r²SCAN on HSE06 geometries run on m-zirconia, Si-on-Zr substitution next to an O-site vacancy (Si_Zr–V_O), charge -1, spin 1/2, on the O site with 3 Zr at a mean 2.09 Å, about C1 symmetry, nucleus: Zr with 7 O at 2.04 to 2.29 Å, 3.41 Å from the atom with the most spin (remark: the isotropic part lacks core polarization; in a test radical the isotropic part was over 25% off the all-electron value) finished: ⁹¹Zr dipolar hyperfine term T (A∥ = a_iso + 2T) = -0.91 MHz